[r2SCAN] rock-salt lutetium monosulfide (space group Fm3̄m, No. 225): elastic constant C44 = 25.77 GPa, Poisson's ratio (Hill average) = 0.301, longitudinal speed of sound in a polycrystal = 4.512 km/s, transverse speed of sound in a polycrystal = 2.409 km/s, elastic Debye temperature = 299.0 K
[optB88-vdW] NbMoSe3Te (space group P3m1), -1% biaxial strain in the (0001) plane: density of states within about 0.2 eV of the Fermi level = 0.636 states/eV per atom, energy relative to the unstrained cell = 3.015 meV/atom, mean in-plane stress, positive in tension = -1.773 GPa
[rVV10] anatase-type stannic oxide (space group I4₁/amd, No. 141): shear modulus (Hill average) = 45.30 GPa, Young's modulus (Hill average) = 122.8 GPa, elastic constant C11 = 271.6 GPa, elastic constant C12 = 66.49 GPa, elastic constant C13 = 105.4 GPa; vs observed: SnO2 (P42/mnm): shear modulus 98 GPa (polycrystal, 293 K), Young's modulus 263 GPa (298 K)
[HSE06@PBE] trigonal ordered In₀.₂₅Ga₀.₇₅S (space group P3m1, No. 156): theoretical band gap = 2.06 eV
[PBEsol] trigonal Ti₃Ta₂NbC₆ (space group P3m1, No. 156), +0.8% biaxial strain in the (0001) plane: density of states within about 0.4 eV of the Fermi level = 0.292 states/eV per atom, energy relative to the unstrained cell = 2.607 meV/atom, mean in-plane stress, positive in tension = 4.814 GPa
[PBE] trigonal NbMo₂ (space group P3̄m1, No. 164): density of states within about 0.2 eV of the Fermi level = 0.558 states/eV per atom
[LDA] Ni3Ag3Sn2 (space group Pm): density of states within about 0.2 eV of the Fermi level = 0.514 states/eV per atom
[optB88-vdW] PbGe4Se3Te2 (space group R3m), +2.4% biaxial strain in the (0001) plane, other dimensions held: theoretical band gap = 0.78 eV